Cs4P2S5 (space group Cm)
functional: DFT (PBEsol)
mean distance from the P site to its 3 nearest neighbours: 2.130 Å